{"compound": "thermal ALD process for Mo5Si3 with MoO2Cl2 as the first precursor and Si3H8 as the second reactant on Si-terminated Mo5Si3(110)", "system": "doses: 10 Pa for 2 s then 100 Pa for 10 s, with 5 s purges", "method": "a mean-field microkinetic model on r2SCAN+rVV10//rev-vdW-DF2 (worse than guessing on published processes)", "remark": "this model missed its lab check; some by-products' volatility is assumed; saturation is unsure, as dense layers rebuild the surface; no growth of Mo5Si3, with solid SiO2 favoured; that may be false, as this functional puts deposition too far uphill", "net Mo loading per cycle at T = 400 °C [atoms/nm²]": 0.00, "net Si loading per cycle at T = 400 °C [atoms/nm²]": 0.00}
{"compound": "thermal ALD of Mo on Mo(111) using CpMo(CO)2(NO) followed by H2", "system": "doses: 10 Pa for 2 s then 100 Pa for 10 s, with 5 s purges", "method": "a mean-field microkinetic model on r2SCAN+rVV10//rev-vdW-DF2 (worse than guessing on published processes)", "remark": "this model missed its lab check; the precursor already loosens a ligand as it lands; the model has no sink for the precursor's carbon, so any that stays limits growth; no growth of Mo, with solid C favoured; that may be false, as this functional puts deposition too far uphill", "net Mo loading per cycle at T = 100 °C [atoms/nm²]": 0.00}